Computed values

| compound | space group | system | method | remark | result |
|---|---|---|---|---|---|
| PbSiGe2 | R3m | - | LDA | - | density of states within about 0.2 eV of the Fermi level 0.164 states/eV per atom; mean Fermi velocity 6.239 10⁵ m/s |
| RuCo2 intermetallic | - | thin film exposing the (100) face, thickness ≈ 9 Å, indexed as {10-12} in the underlying hexagonal cell, Al substituted for the outermost Co | LDA | - | density of states within about 0.2 eV of the Fermi level 1.299 states/eV per atom; spin polarisation near the Fermi level -0.72 %; largest spin moment on one atom 1.012 μB |
| RuCoGeSi (100) | P21, monoclinic | d_slab = 4.6 Å | r²SCAN | - | density of states within about 0.2 eV of the Fermi level 0.402 states/eV per atom; spin polarisation near the Fermi level -17.80 %; largest spin moment on one atom 1.046 μB |
| Ta5VC6 | C2/m | (100) surface, 6.6 Å film | LDA | - | density of states within about 0.2 eV of the Fermi level 0.437 states/eV per atom |
| CV2 | P-3m1 | - | GGA-PBE | - | density of states within about 0.2 eV of the Fermi level 0.538 states/eV per atom; mean Fermi velocity 2.216 10⁵ m/s |
| manganese phosphide MnP | - | thin film exposing the (100) face, thickness ≈ 10 Å | GGA-PBEsol | - | density of states within about 0.2 eV of the Fermi level 0.812 states/eV per atom; spin polarisation near the Fermi level -14.72 %; largest spin moment on one atom 1.859 μB |
| cobalt nickel silicide Co2NiSi6 | I4/mmm, tetragonal | (100)-oriented surface, d_slab = 3.8 Å | GGA-PBEsol | - | density of states within about 0.2 eV of the Fermi level 0.528 states/eV per atom |
| B19 MoIr (001) | - | d_slab = 9.7 Å | GGA-PBE | - | density of states within about 0.2 eV of the Fermi level 0.943 states/eV per atom |
| TiNbRu2 intermetallic | P4/mmm, tetragonal | (110)-oriented surface, d_slab = 8.7 Å | r²SCAN | - | density of states within about 0.2 eV of the Fermi level 0.660 states/eV per atom |
| zirconium ruthenium tungsten silicide Zr3RuW2Si3 | Amm2, orthorhombic | - | r²SCAN | - | density of states within about 0.2 eV of the Fermi level 0.497 states/eV per atom |
| VReSi4 | C2/m | (100) surface, 19.1 Å film | GGA-PBEsol | - | density of states within about 0.2 eV of the Fermi level 0.373 states/eV per atom |
| AlCu | - | (110) film, about 14 Å thick | GGA-PBEsol | doubtful | density of states within about 0.2 eV of the Fermi level 0.343 states/eV per atom |